Computed values

amorphous InGaZnO4 of low density (4.75 g/cm³), Ga atom (bonded to 5 O; to 4 O without the defect; 3.38 Å from the defect) at interstitial H (charge -1; as H on metal; nearest metals In at 1.7 Å, Zn at 3.2 Å, Ga at 3.4 Å, Ga at 3.7 Å and Zn at 3.8 Å) by HSE06 on r2SCAN geometries (remark: such values missed their lab check; a learned potential made the glass; usually not the lowest form at this charge) => ⁷¹Ga quadrupolar coupling constant C_Q 30.7 MHz